First-principles data

[PBEsol] chalcopyrite ZnSiAs2 (I-42d), Sn substituting for Si, 1 in 8: median photon energy of the optical transitions = 3.624 eV
[SOGGA] Zr8CN2(001) (C2/m), 9.7 Å slab: work function = 3.98 eV
[MACE-MPA-0 (machine-learned potential)] YSc3Al2N6 (Cm): average volume per atom = 11.1 Å³ per atom
[PBEsol] Ti4Ir3, (10-10) thin film, ≈13 Å thick, Ti → Zr substitution at the outermost Ti sites: nearest-neighbor distance averaged over all atoms = 2.538 Å, height difference Δz between the highest and lowest atoms = 12.78 Å, shortest interatomic distance between a substituted site and the remainder of the film = 2.619 Å
[r2SCAN+D3(BJ)-ATM] AlB2N2P (I-4m2), (100) surface, 7.4 Å film: electron affinity (EA) = 4.13 eV
[PET-OMat-S (machine-learned potential)] Ti2CoNiSi2 (Pmc21), neutral Ni-site vacancy (VNi), 24-atom host supercell, chemical potentials taken from the elemental phases: E_f = 2.28 eV
[SCAN] WRuB4 (P-6m2), Hf-on-W substitution (HfW), substitution level 1/4 (remark: doubtful: it includes the strain energy of another functional's geometry): substitutional energy = 0.86 eV
[HSE06] V6MoAl (Pm-3), Sn substituting for Al, 1 in 4: DOS within ~0.4 eV of E_F = 0.681 states/eV per atom
[HSE06+D3] PbZnTe2 (R3m), two-dimensional structure, 2-layer: cleaving energy = 0.19 J m⁻²
[LDA] MoPd2 (Cmcm), (110) surface, 8.3 Å film: DOS within ~0.2 eV of E_F = 1.094 states/eV per atom
[TASK] Cs2TeI4(101) (I4/mmm), 6.4 Å slab: electron affinity (EA) = 2.66 eV
[PBEsol+D3] CsClF6(11-20) (R-3m), 14.3 Å slab: electron affinity (EA) = 4.61 eV
[AM05] CoPdNi4(11-20) (P3m1), 7.6 Å slab: DOS within ~0.2 eV of E_F = 1.562 states/eV per atom, spin polarization near the Fermi level = -77.10 %, largest local magnetic moment (spin contribution) = 1.931 μ_B
[PBEsol] Zn17CdSe18 (Cm): calculated width of the largest electronic gap close to E_F = 1.169 eV, calculated energy separation between the highest filled and lowest empty states = 1.169 eV
[PBEsol+U] La2Ni2O5(110) (P42/m), 9.3 Å slab: electron affinity (EA) = 1.46 eV
[HSE12] Sc3Pt2Ga3(10-10) (P-62m), 12.2 Å slab (remark: doubtful): work function = 3.57 eV
[r2SCAN] SrMg2In9 (P4/mmm), Li-on-Mg substitution (LiMg), substitution level 1/8: doped-site bond distance d_avg, averaged over the 12 nearest neighbours = 3.234 Å, lattice volume change on a per-atom basis = -0.311 %
[vdW-DF-cx] La2CoNiO6 (R-3), (11-20) surface, 10.9 Å film (remark: doubtful: it includes the strain energy of another functional's geometry): specific surface energy = 1.50 J m⁻²
[vdW-DF3-opt1] SrZn2In(11-20) (R3m), 6.6 Å slab: work function = 3.56 eV
[PBEsol] BaPt2In (P63/mmc): c44 = 13.44 GPa, ν_H = 0.321, speed of sound (longitudinal, polycrystalline) = 2.996 km/s, speed of sound (shear waves, polycrystal) = 1.539 km/s, θ_D from the mean sound velocity = 175.1 K
[BEEF-vdW] ZnBi2O4(010) (C2/m), 6.8 Å slab (remark: doubtful: it includes the strain energy of another functional's geometry): specific surface energy = 0.54 J m⁻²
[PET-OMAD-S (machine-learned potential)] InAl5P3As3 (P3m1): bulk modulus B = 91 GPa
[PBEsol] Mn2Co4PbSb (P4/mmm): average volume per atom = 13.3 Å³ per atom
[r2SCAN] Au5Ag4Zn4 (P-1), neutral antisite Ag on the Au sublattice (AgAu) (next to 3 Ag, 4 Au and 5 Zn), 26-atom host supercell, chemical potentials taken from the elemental phases: E_f = 0.25 eV
[HSE06] Pt2CuZn(11-20) (R-3m), 4.1 Å slab: calculated band gap E_g = 0.00 eV
[r2SCAN+SOC] Hf2Ti3Al2C3 (R3m), neutral Hf-site vacancy (VHf) (6-fold site), 40-atom host supercell, chemical potentials taken from the elemental phases (remark: doubtful: it includes the strain energy of another functional's geometry): E_f = 7.61 eV
[HSE06] NaSr2RuO6 (P21/c), neutral Ru vacancy, 40-atom cell (remark: doubtful): calculated width of the largest electronic gap close to E_F = 0.389 eV, calculated energy separation between the highest filled and lowest empty states = 0.252 eV, cell spin magnetic moment = 4 μ_B, largest local magnetic moment (spin contribution) = 0.827 μ_B
[r2SCAN] Sr2InNbO6 (P21/c), Ge-on-Nb substitution (GeNb), substitution level 1/4: cell spin magnetic moment = 1 μ_B, largest local magnetic moment (spin contribution) = 0.183 μ_B
[r2SCAN] Pd15CuIn4 (P4/mmm): DOS within ~0.4 eV of E_F = 0.743 states/eV per atom
[PBEsol] BaCa2MgSe4 (Cmcm), Cl-on-Se substitution (ClSe) (next to 4 Ca), substitution level 1/16: substitutional energy = 0.00 eV
[MS-PBEl] BaNiGe (Pnma): DOS within ~0.4 eV of E_F = 0.583 states/eV per atom
[HSE06] ordered Mg0.25Zn0.75S0.75Te0.25 (Pm) (remark: doubtful: it includes the strain energy of another functional's geometry): formation enthalpy = -0.97 eV atom⁻¹